crystal	case	theory	remark	result
bare Pnma-NiSi(010) (shortest cell edge along b)	surface Ni atom (bonded to H and 4 Si, and to B of the adsorbate; 0.2 Å above the adsorbate-free surface's top heavy atom) beside reacted B2H6 (split into B2H5 (on Ni and Si) and H (on Si)), coverage = 0.89/nm2	PBEsol ΔSCF on r²SCAN+rVV10 geometries	its lab check passed, but had no case like this; the thin slab distorts; the surface is metastable, as it has a lower form; its calibration, in a metal, may not carry over; other products may be lower	Ni 2p3/2 binding energy (referenced to the Fermi level, calibrated to one measured line) 853.05 eV
bare NiAl(110)	surface Ni atom (bonded to H, 6 Al and 4 Ni, and to Si of the adsorbate; level with the adsorbate-free surface's top heavy atom; one of 2 alike) beside intact adsorbed Si2H6, coverage 1.08 per nm²	r²SCAN ΔSCF on r²SCAN+rVV10 geometries	its lab check passed, but had no case like this; partly dissociated, with a bond stretched by over 18%	Ni 2p3/2 binding energy (referenced to the Fermi level, calibrated to one measured line) 853.24 eV; ΔEB(Ni 2p3/2) relative to the substrate line 0.37 eV; initial-state contribution to the Ni 2p3/2 core-level shift relative to the substrate peak 0.41 eV; final-state component of the Ni 2p3/2 CLS (referenced to the substrate line) -0.04 eV